According to ωB97X-D3(BJ), the prereaction complex for the ligand exchange Ta(CH₃)₃Cl₂(g) + AlCl₃(g) → Ta(CH₃)₂Cl₃(g) + Al(CH₃)Cl₂(g) (spin singlet) has a Ta-C internuclear distance for the bond broken in going from reactants to products of 2.15 Å, a Ta-C Mayer bond order (bond broken by the reaction) of 1.17, an Al-Cl internuclear distance for the bond broken in going from reactants to products of 2.18 Å, an Al-Cl Mayer bond order (bond broken by the reaction) of 0.88, a Ta-Cl bond distance (bond that forms during the reaction) of 2.80 Å and a Mayer bond order (MBO) of the Ta–Cl bond created during the reaction of 0.35.
According to DFT (LDA), tetragonal (P42/nmc) ZrO2 with Ga on 6.25% of the cation sites and compensating vacancies on 1.56% of the O sites (clamped to the polar phase's (111) plane at +2% biaxial strain, in its own lowest orientation, one quasi-random Zr30Ga2O63 cell) (remark: not checked against measurements; the tetragonal cell is distorted, and is tetragonal only on average) has a calculated band gap (counting any defect levels) of 3.95 eV.
According to ωB97X-D3(BJ), the gas-phase addition RuOF4 + SiH4 → RuH(SiH3O)F4 has a Hirshfeld charge q_Ru in reactant 1 of 1.00 e, a length of the reacting Si–H bond in the second reactant of 1.48 Å, a MBO of the reacting Si–H bond in reactant 2 of 0.96 and a q(Si) (Hirshfeld, second reactant) of 0.29 e.
According to r²SCAN on r²SCAN+rVV10 geometries, a vacuum-separated ZrO₂ (001) slab containing 2 cation planes and constructed from the non-centrosymmetric orthorhombic structure (space group Pca2_1) (top and bottom surfaces each with 2 adsorbed H₂O per 27 Å² cell, polar direction c) (remark: not checked against measurements; it may have no barrier to the lower form; sensitive to the arrangement of H; only metastable) has a vacuum level step across the film (positive-polarization side minus negative-polarization side) of -0.26 eV.
According to DD-PBE0 on r²SCAN+rVV10 geometries, anatase TiO₂ with 2 W_Ti + 1 Ti vacancy per 16 f.u. (lowest-energy configuration found, zero stress, space group C2) (remark: not checked against measurements) has a calculated band gap of 3.33 eV.
According to harmonic transition-state theory on RPBE//rev-vdW-DF2, the reaction SiH₃Cl* → SiH₂Cl* + H* on Ni/Si-terminated NiSi(111) precovered with 1.9 (EtCp) per nm² (in-plane cell area 1.54 nm²) (remark: an adsorbed state may be short-lived; no saddle, as the path falls straight to the products; the reactant is unbound in this method, so this means little) has a 200 °C forward rate constant, log10(k/s⁻¹) of 12.6, a 300 °C forward rate constant, log10(k/s⁻¹) of 12.5 and a 400 °C forward rate constant, log10(k/s⁻¹) of 12.5.
At the B3LYP-D4/C-PCM level, TS1 for aqueous H₂O₂ oxidation of the Ga-P bond in the GaP cluster Ga(OH)₂(H₂O)-PH₂ (4 further explicit waters, etchant at 1 mol/L, multistep oxidation; at this point: Ga-O forms and 2 H transfers) shows a Ga–P distance to the leaving group of 2.334 Å, an unsigned wavenumber of the imaginary mode of 1024 1/cm, an interatomic distance r(Ga-O) for the developing bond of 2.232 Å and an angle between the incoming and leaving groups at the reaction center of 92 deg.
At the DFT-PBEsol level, rocksalt-structured GaN with 16.7% of its cation sites taken by Ca and 8.33% by Nb (fully relaxed, single Ga₃₆Ca₈Nb₄N₄₈ SQS) (remark: the same calculation in r2SCAN+rVV10 missed its lab check) shows a ΔE relative to wurtzite of 438.1 meV per formula unit.
At the DFT (r2SCAN) level, Ag at the coincidence interface of Ir(111) with O-terminated α-quartz SiO2(0001) (one solute atom per 0.83 nm², matched at 13:4 surface cells, rotated by 13.9°, SiO2 strained by -0.4% and -0.4%) (remark: not checked against measurements; an idealized interface, with no sites tried inside the SiO2; the partner has distorted; the fracture surfaces are metastable; the bare oxygen-rich face may have a lower form) shows a surface segregation energy, substitutional solute in bulk Ir to the Ir fracture surface, negative if bound of -1.44 eV.
At the HSE06 on r²SCAN geometries level, a Zn atom (neighbours O at 1.96, 2.00, 2.01 and 2.02 Å; nearest metal Zn at 2.87 Å; 3.45 Å from the defect) at an O vacancy holding one H (charge 0; as H on metal; the missing O was bonded to 2 In and 1 Zn; nearest metals In at 2.1 Å, Zn at 2.5 Å, In at 2.5 Å, Zn at 2.6 Å and Zn at 3.7 Å) in low-density amorphous structure of InGaZnO₄ at 4.75 grams per cubic centimetre (remark: not checked against measurements; a learned potential made the glass; the isotropic part lacks core polarization; this form is never the stable one in HSE06) shows an A_iso(⁶⁷Zn) of 9.7 MHz, a smallest-magnitude principal component of the zinc-67 hyperfine interaction of 9.0 MHz, a ⁶⁷Zn hyperfine principal value (intermediate in magnitude) of 9.2 MHz and a ⁶⁷Zn hyperfine principal value (largest in magnitude) of 10.8 MHz.
According to DFT (r2SCAN), B on C's site next to interstitial H in 3C-SiC (space group F-43m) (3C polytype, charge 0, C2v symmetry, local vibrational mode: the highest of 3, mainly a stretch of B-H) has an ω_harm of 2584 1/cm, a harmonic vibrational frequency of the deuterated defect (H → D) of 1903 1/cm and a mode wavenumber in the harmonic approximation (defect B as B-10 rather than B-11) of 2594 1/cm.
According to PBE0-D3(BJ) on r²SCAN+rVV10 geometries, the reaction Si-O + H2S → Si-SH + H-O of one molecule with one Si-O bond in amorphous SiOCN containing 11 atomic percent hydrogen (modeled as Si₄₀O₄₀N₁₈C₁₀H₁₄) (at one 1.68 Å bond picked for a low product, with the attacked Si bonded to 2 O, 1 N and 1 C, and the leaving O to 2 Si at an angle of 153° to the bond) (remark: not checked against measurements; the glass is a bond-switching model) has a reactant complex energy with respect to the isolated molecule and the empty glass of -0.66 eV.
At the DFT (r2SCAN) level, In at an interstitial site in zirconium disilicide (space group Cmcm) (remark: not checked against measurements; it pushes an atom of Si off its site) shows a solution energy of In relative to bulk In of 3.80 eV.
At the DFT (r2SCAN) level, an O atom (bonded to 2 In and 2 Ga; 3.74 Å from the defect) at an O vacancy (charge 0; the missing O was bonded to 3 In and 1 Ga; nearest metals Ga at 1.6 Å, In at 2.1 Å, In at 2.6 Å, In at 2.6 Å and Ga at 3.6 Å) in In-Ga-O in the amorphous phase (In:Ga at. ratio 1:1) (remark: not checked against measurements; a learned potential made the glass; with the core hole its sign may differ) shows an initial-state ΔBE(O 1s) vs. the O mean in the defect-free film of 0.64 eV and an O 1s binding energy shift in the initial-state approximation, relative to the same atom without the defect of 0.07 eV.
At the r²SCAN on r²SCAN+rVV10 geometries level, a C atom (bonded to 3 H and C; C-C 1.54 Å; one of 2 alike) of intact adsorbed AlEt3 on F-terminated m-HfO₂(1̄11) (18.3 F nm⁻²) (0.76 nm⁻² coverage) (remark: the surface is metastable, as it has a lower form; partly dissociated, with a bond stretched by over 18%; a bond of the surface opens) shows a ground-state Bader charge of C of 0.06 e, a Bader charge of C with the core hole (hole charge included) of -1.08 e, a ΔN_Bader of the adsorbate (core-hole state minus ground state, overestimates charge transfer) of 0.10 and a difference between the highest and lowest initial-state C 1s shifts of like atoms of 0.28 eV.
According to DFT (r2SCAN), V_N with F added near the fully strained Al₀.₂₅Ga₀.₇₅N/GaN(0001) interface (1.6 Å deep in GaN, interface 1, Ga-face (0001) GaN/Al₀.₂₅Ga₀.₇₅N) (remark: one site in one model; not checked against measurements) has a binding energy of F referenced to interstitial F (5.1 Å into GaN), Fermi energy at the VBM of GaN, positive = bound of 6.72 eV.
At the ωB97X-D3(BJ) level, gaseous Al(CH3)(OOH)Cl shows a net dipole moment of 1.27 D.
According to RPBE//rev-vdW-DF2, the Rh–cyclo[C(CH₂)CHCHCHCH] fragment on the Rh(211) surface carrying 5.6 preadsorbed O atoms per nm² (in-plane cell area 1.07 nm²) (remark: the same calculation in rev-vdW-DF2 missed its lab check on clean surfaces; an adsorbate's ring lies on the surface, and has nearly left its metal; the search may have missed a lower arrangement of the layer; it binds differently on the clean surface) has a change in E_ads with respect to the pristine surface (positive = less strongly bound) of 0.59 eV.
At the HISS level, the complex formed by an As vacancy and S substituting for As in gallium(III) arsenide (total spin moment of 1 μB in the +1 charge state and 0 μB in the 0 charge state) (remark: one charge is never the lowest (negative U); one vibration describes it poorly; from an extrapolated curve; such barriers missed their lab check, and real ones can be far lower) shows a height of the crossing point above the initial-state minimum in the configuration coordinate diagram, hole capture at q = 0 of 0.00 eV and a Marcus barrier for hole capture in charge state 0 of 0.00 eV.
At the PBE0-D3(BJ)//ωB97X-D3(BJ) level, the gas-phase ligand exchange IrH3F3 + BH3 → IrH4F2 + BH2F (remark: not checked against measurements; a species has a lower, rearranged form; strong spin-orbit coupling is left out; a species is a high-lying quartet, not what would really form) shows a reaction enthalpy ΔHr (298 K) of -158.9 kJ/mol.
At the DFT (LDA) level, rocksalt-structured AlN with 8.33% of its cation sites taken by Ga and 8.33% by Lu (fully relaxed, single Al₄₀Ga₄Lu₄N₄₈ SQS) (remark: not checked against measurements) shows an a-axis lattice parameter of 4.102 Å.
According to DFT (r2SCAN), polar orthorhombic (Pca21) Hf₀.₅Zr₀.₅O₂ with Sr on 3.12% of the cation sites and compensating vacancies on 1.56% of the O sites ((111) film with εxx = εyy = +1% in the film plane, one Zr₁₆Hf₁₅SrO₆₃ SQS supercell, all polar units switched together via the tetragonal phase) (remark: not checked against measurements) has a transition-state energy for polarization switching, relative to the initial polar state of 45.9 meV per formula unit, an end-point energy difference of the switching path (final minus initial) at fixed dopant arrangement of 22.5 meV per formula unit and a Ps = ΔP/2 along the c axis of 44.5 μC/cm2.
According to r²SCAN ΔSCF on r²SCAN+rVV10 geometries, an O atom (in O2; bonded to O, and to Si of the surface) of reacted O2 (split into O (on N) and O (on Si)) on amorphous Si₃N₄ surface bearing 4.3 F nm⁻² and 4.3 NH nm⁻² (0.86 nm⁻² coverage) (remark: not checked against measurements; one small patch, and a learned potential made the glass; the surface is metastable, as it has a lower form; other products may be lower) has an O 1s initial-state shift vs. O bound to 2 H in H₂O(g) of 0.60 eV.
According to ωB97M-V//ωB97X-D3(BJ), gaseous Ni(Me-amd)(HCOO) (Me-amd: N,N'-dimethylacetamidinate) (remark: spin-contaminated) has a ground-state multiplicity of 1.
According to HISS, Si on Ga's site with added H near the interface of Si3N4 on the polar faces of GaN (5.9 Å deep in GaN, interface 1, Ga-face (0001) GaN/Si₃N₄) (remark: one site in one model; a metastable level in HSE06; the passivant doesn't stay bonded at the defect; the same calculation in HSE06 missed its lab check) has a +2/+1 trap level above the GaN valence band edge of 3.26 eV and a +1/0 trap level above the GaN valence band edge of 2.51 eV.
According to r²SCAN+rVV10, wurtzite AlN with Ga on 4.17% of the cation sites and Y on 4.17% of the cation sites (stress-free, one quasi-random Al44Ga2Y2N48 cell, lowest unconstrained path found for polarization reversal in 48 formula units) (remark: not checked against measurements) has a transition-state energy for polarization switching, relative to the initial polar state of 86.1 meV per formula unit.
According to LC-ωPBE-D3(BJ)/SMD//B3LYP-D4, Si-H bond oxidation of SiF₃-H by H₂O₂/NH₃ in water (stepwise oxidation by 1 molar preassociated etchant with 3 added explicit waters) (remark: this method missed its lab check) has an overall free-energy barrier ΔG‡ (25 °C, largest climb from the reactants or any earlier minimum, even an off-pathway one) of 108.2 kJ/mol and a per-bond log10 TST rate (rate in s⁻¹) for 1 M preassociated etchant at T = 25 °C of -6.2.
According to rev-vdW-DF2, an ordered monolayer of the carboxylic acid C7H6O2 (R-COOH → RCOO* + ½ H2, R = phenyl) on clean Cu(110) (1-molecule cell, 3.72 molecules/nm²) (remark: this kind of calculation missed its lab check; such tilts were far too large) has a tilt angle of the tails relative to the surface normal of 24 deg.
At the RPBE-D3//r²SCAN+rVV10 level, SiH₂Cl₂ on hydroxylated MgO(111) (13.1 μ-OH per nm²) (coverage 1.09 per nm², reacted: split into SiH2 (on O) and 2 × Cl (unbound), 2 Si-Cl bonds opened) (remark: not checked against measurements; other products may be lower) shows a reactive adsorption energy from the gas (negative if exothermic) of -1.04 eV.
At the LDA on r²SCAN+rVV10 geometries level, a free-standing (110) slab of nonpolar orthorhombic (Pbcn) Hf₀.₅Zr₀.₅O₂ with 4 cation layers (cations ordered in alternating Hf and Zr planes, 3 H₂O added to each face of the 39 Å² surface cell, Miller indices for a 5.0 × 5.7 × 5.2 Å cell) (remark: not checked against measurements) shows a parent bulk phase energy with the monoclinic (P21/c) bulk set to zero of 194.3 meV per cation.
According to r²SCAN with half a core hole, an O atom (of a hydroxyl; neighbours Ga at 1.93 Å (which has 5 O), Zn at 2.18 Å (5 O), Zn at 2.24 Å (5 O); H at 0.971 Å; 0.97 Å from the defect) at interstitial H (charge +1; as a hydroxyl; nearest metals Ga at 2.3 Å, Zn at 2.6 Å, Zn at 2.6 Å, Ga at 3.0 Å and Zn at 3.3 Å) in Ga-Zn-O in the amorphous phase (Ga:Zn at. ratio 2:1) (broadening of 1 eV, energy axis shifted so the ZnO peak matches experiment) (remark: not checked against measurements; a learned potential made the glass) has an absolute height of the 1st of 3 peaks in the oxygen K-edge absorption spectrum of 1.74 Mb, an O K-edge XAS peak cross-section (peak 2 of 3) of 0.86 Mb and an oxygen K-edge X-ray absorption cross section at peak 3 of 3 of 0.67 Mb.
At the hybrid DFT (HSE06) level, Ca on Al's site next to interstitial H in wurtzite AlN (space group P63mc) (charge +1, spin 1/2, about C1 symmetry, nucleus: Al with 4 N at 1.85 to 1.91 Å, 1.91 Å from the atom with the most spin) shows a quadrupole coupling constant CQ(²⁷Al) of 6.48 MHz, a quadrupole asymmetry parameter of 0.72, an atomic spin population (Voronoi partitioning) of -0.004 electrons, a s-projected spin magnetization within the atom's PAW sphere of -0.003 electrons, a Np↑ − Np↓ in the atom's PAW sphere of -0.006 electrons and a d-orbital spin population in the atom's PAW sphere of 0.003 electrons.